formula, space group, functional, result
hexagonal ScCuGe, P63mc, DFT (r2SCAN), formation energy from the elements -0.71 eV per atom
KLi2PSe4, I-42m, r2SCAN+rVV10, convex hull distance ΔE_hull 0.0 meV per atom; cohesive energy of the solid 3.28 eV per atom; density 3.42 g/cm3
triclinic C20H28CuN10O8, P-1, r2SCAN+rVV10 shifted to the HSE06 gap, principal refractive index at 589 nm (27° from a) 1.60; n(589 nm) nearly ⊥ ab 1.66; real part of the refractive index at 589 nm with the electric field 4° off the b axis 1.73
cubic Ba2PdNbO6, Fm-3m, DFT (r2SCAN), elastic constant C11 159 GPa; elastic constant C12 155 GPa; elastic constant C44 79.2 GPa
LaAu2Ga2, I4/mmm, DFT (r2SCAN), unscreened plasma frequency 5.48 eV; Fermi velocity vF (rms) 7.11 ×10⁵ m/s; product of resistivity and mean free path 12.6 ×10⁻¹⁶ Ω m²; min. plasma freq. 5.26 eV; plasma frequency along the direction where it is highest 5.90 eV; ρ0λ along the best axis 11.1 ×10⁻¹⁶ Ω m²
cubic La4MgCo, F-43m, DFT (r2SCAN), formation energy from the elements -0.06 eV per atom
orthorhombic Hf3Mn4Si4, Immm, DFT (r2SCAN), 5d-projected local density of states at the Fermi level per eV per hafnium atom 0.38; 3d-projected local density of states at the Fermi level per eV per manganese atom 0.64; 3p-projected local density of states at the Fermi level per eV per silicon atom 0.099
Mo4Rh5Zn, P4/mmm, DFT (r2SCAN), imaginary part of the interband dielectric function at 0.5 eV 52; imaginary part of the interband dielectric function at 0.75 eV 34; imaginary part of the interband dielectric function at 1 eV 41; imaginary part of the interband dielectric function at 1.25 eV 45; imaginary part of the interband dielectric function at 1.5 eV 49; imaginary part of the interband dielectric function at 2 eV 41
tetragonal ordered Hf0.8Zr0.2C, I4/m, DFT (r2SCAN), real dielectric function ε1(633 nm) 3.2; imaginary part of the dielectric constant at a wavelength of 633 nm 15
C6H6BrCuNO4, P21/c, r2SCAN+rVV10 shifted to the HSE06 gap, refractive index extrapolated to infinite wavelength 1.76; electronic dielectric constant 3.09; refractive index n (λ = 589 nm) 1.80; zero-frequency electronic birefringence Δn(0) 0.213; birefringence at 589 nm 0.244; Abbe no. 25
orthorhombic LiSrLaO3, Pnma, DFT (r2SCAN), nearest-neighbour Li–O distance 1.92 angstrom; nearest-neighbour La–O distance 2.42 angstrom; nearest-neighbour Sr–O distance 2.53 angstrom
tetragonal CoPd5Cu4, P4/mmm, DFT (r2SCAN), atomic volume 13.3 Å^3/atom